First-principles data

Compound & Space group & System & expt. & Method & Remark & Result \\
\hline
CdSe (cadmium selenide) & #136 & - & CdSe (phase not stated): band gap = 1.74 eV (bulk, direct) & LDA & - & calculated energy gap 0.72 eV \\
LaAuAgGe2 & I-4m2 & - & - & HSE12 & - & density of states N(E) averaged over approximately E$_{F}$ ± 0.2 eV 0.206 states/eV per atom \\
Ga$_{6}$Ru$_{2}$Ca$_{3}$Li & #160 & - & - & r²SCAN & - & density ρ 5.675 g/cm³; mean nearest-neighbour distance 2.743 angstrom; a-axis lattice constant 5.476 angstrom; c lattice constant 25.27 angstrom; average distance from Ca to its 16 nearest neighbors 3.193 angstrom; average distance from Li to its 16 nearest neighbors 3.168 angstrom \\
ZrBaN$_{2}$ & #129 & - & - & PET-OMAD-S (machine-learned potential) & - & G$_{H}$ 24.53 GPa; Young's modulus (Voigt–Reuss–Hill average) 68.20 GPa; C$_{11}$ 131.6 GPa; C$_{12}$ 126.2 GPa; C$_{13}$ 74.03 GPa; C$_{33}$ 132.5 GPa \\
chalcopyrite AlGaP$_{2}$ & - & - & - & r²SCAN & - & mean atomic volume 20.4 Å³/atom \\
HgZn3Se2Te2 & R3m & -1% uniaxial strain along [1-100] & - & PBEsol & - & mean atomic volume 26.5 Å³/atom \\
Rb$_{6}$H$_{4}$IBr & #12 & - & - & PET-OMat-S (machine-learned potential) & - & G$_{H}$ 6.59 GPa; Young's modulus (Voigt–Reuss–Hill average) 16.20 GPa; Hill-averaged Poisson ratio 0.230; polycrystalline longitudinal sound velocity 2.543 km s⁻¹; aggregate shear-wave velocity V$_{S}$ 1.506 km s⁻¹; Debye characteristic temperature from elastic data 152.6 K \\
Pd$_{7}$Ti & #225 & +3% (001) biaxial strain, out-of-plane dimension fixed & - & SCAN+rVV10 & - & density of states N(E) averaged over approximately E$_{F}$ ± 0.2 eV 1.081 states/eV per atom \\
HfAu$_{2}$BaSe$_{3}$S & #1 & - & - & MACE-MPA-0 (machine-learned potential) & doubtful: it relaxed to a cell whose proportions differ from the given one's by over 8% & mean atomic volume 30.1 Å³/atom \\
MoW$_{2}$Ta$_{3}$ & #123 & - & - & HSE06 & - & mean atomic volume 16.7 Å³/atom \\
HfLu$_{2}$C$_{2}$ & #71 & - & - & PET-MAD-S 1.6 (machine-learned potential) & - & highest zone-center phonon frequency of the computed cell 560.3 cm-1 \\
Ti4Nb4SeS3 & I4mm & - & - & vdW-DF-cx & doubtful: it includes the strain energy of another functional's geometry & formation energy referenced to the P4/nmm phases of TiNbSe and TiNbS 5.216 meV/atom \\